formula, space group, system, experiment, theory, remark, result
Y₂MnNiCo₂, "Pmna, no. 53", superlattice with a 2 + 2 repeat, -, DFT (PBEsol), -, cell volume per atom 14.8 Å³ per atom
cubic perovskite BaTiO₃, -, -, BaTiO3 (P4mm): electron mass = 6.5 m_e, DFT (PBE), -, electron effective mass 0.64 m_e
CdTiCSe, "Pmm2, no. 25", -, -, DFT (PBE), -, theoretical E_gap 0.00 eV
PbI₂, -, "free-standing 2D crystal, bilayer, 0° twist, I atop Pb", -, r2SCAN+D3(BJ), -, valence band maximum below the vacuum level 6.58 eV
Co2Ni2SiGe3, Pm, 1 + 1 superlattice, -, DFT (r2SCAN), -, density of electronic states g(E) within roughly 0.4 eV on either side of the Fermi level 0.332 states/eV per atom
LaCoNiGe₂, "P4/mmm, no. 123", superlattice with a 2 + 2 repeat, -, DFT (PBE), doubtful, net spin moment 0.12 μB/atom
MgZnSi2O6, P2/m, 2 + 2 superlattice, -, revPBE, doubtful: it relaxed to a cell whose proportions differ from the given one's by over 8%, theoretical E_gap 3.09 eV
ZrS2, -, "sheet, two layers, parallel, S over S", -, DFT (LDA), -, theoretical E_gap 0.86 eV
Sn₂Pb₂S₂SeTe, "Pm, no. 6", superlattice with a 4 + 4 repeat, -, PET-OMAD-S (machine-learned potential), -, cell volume per atom 28.1 Å³ per atom
Ti₂Ni₂SiGe, "R3m, no. 160", superlattice with a 2 + 2 repeat, -, DFT (PBEsol), -, cell volume per atom 14.3 Å³ per atom
ZrSnHf2O8, Cmmm, 2 + 2 superlattice, -, DFT (PBE), -, theoretical E_gap 2.74 eV
Al2SbAs, P-4m2, 1 + 1 superlattice, -, MS2, -, G_Hill 37.66 GPa; Hill Young's modulus EH 94.91 GPa; ν_VRH 0.260; Vickers hardness (empirical model) 5.686 GPa; polycrystalline longitudinal sound velocity 5.387 km/s; isotropic aggregate VS 3.067 km/s
MnFe3Pt2Co2, Amm2, -, -, SevenNet-0 (machine-learned potential), doubtful: it relaxed to a cell whose proportions differ from the given one's by over 8%, cell volume per atom 12.4 Å³ per atom
Ba2AsPBr2, Pc, 2 + 2 superlattice, -, DFT (LDA), doubtful: it includes the strain energy of another functional's geometry, formation energy from the elements -1.09 eV/atom
AlInGa2SbAs3, P3m1, 3 + 3 superlattice, -, SevenNet-0+D3(BJ) (machine-learned potential), -, cell volume per atom 25.5 Å³ per atom
double perovskite Ba₂ZnMoO₆, -, -, -, revPBE, doubtful: it includes the strain energy of another functional's geometry, formation energy from the elements -2.09 eV/atom